Simulation summary

PBEsol+SOC predicts that ScCo2In (Cmmm) has a density of states N(E) averaged over approximately EF ± 0.4 eV of 0.539 states/eV per atom. r2SCAN predicts that BaTaO3 (Cmmm) (on the lattice of SrTaO3) has a density of states N(E) averaged over approximately EF ± 0.4 eV of 0.219 states/eV per atom. rev-vdW-DF2 predicts that AuSn (P2/m, monoclinic) has a density of states N(E) averaged over approximately EF ± 0.4 eV of 0.399 states/eV per atom. r2SCAN+SOC predicts that Y6P3TeS2 (C2/m) (+2.25% shear strain between [100] and [010]) has a density of states N(E) averaged over approximately EF ± 0.4 eV of 0.328 states/eV per atom. PBEsol gives Ga3N2Sb (Cm) (remark: doubtful) a density of states N(E) averaged over approximately EF ± 0.4 eV of 0.179 states/eV per atom. r2SCAN+SOC gives TaSn2 (I4/mcm) a density of states N(E) averaged over approximately EF ± 0.4 eV of 0.510 states/eV per atom. r2SCAN gives Ta5Rh (P4/mmm, tetragonal) a density of states N(E) averaged over approximately EF ± 0.4 eV of 0.789 states/eV per atom. PBEsol gives PbGe3Si8 (P3m1) a density of states N(E) averaged over approximately EF ± 0.4 eV of 0.118 states/eV per atom, a shear modulus (VRH average) of 45.20 GPa, an E_Hill of 113.4 GPa, a C11 of 143.0 GPa, a C12 of 48.58 GPa and a C13 of 38.68 GPa. PBEsol predicts that MoW5Co2 (P-4m2) has a density of states N(E) averaged over approximately EF ± 0.4 eV of 1.113 states/eV per atom, a near-EF spin polarization of -11.88 %, a shear modulus (VRH average) of 139.0 GPa, an E_Hill of 360.5 GPa, a highest zone-center phonon frequency of the computed cell of 308.7 cm^-1 and a largest local spin magnetic moment μ_spin of 0.859 Bohr magnetons. PBEsol predicts that La4Pd3O8 (I4/mmm, tetragonal) has a density of states N(E) averaged over approximately EF ± 0.4 eV of 0.152 states/eV per atom. MS-PBEl gives Sr2AgAu3Al6 (P-6m2, hexagonal) a density of states N(E) averaged over approximately EF ± 0.4 eV of 0.329 states/eV per atom and a ΔH_mix relative to SrAg2Al3 (P6/mmm) and SrAu2Al3 (P6/mmm) of -1.493 meV atom⁻¹. r2SCAN predicts that Mn2NiPt9 (P-3m1, trigonal) has a density of states N(E) averaged over approximately EF ± 0.4 eV of 0.807 states/eV per atom, a near-EF spin polarization of -8.97 % and a largest local spin magnetic moment μ_spin of 4.128 Bohr magnetons.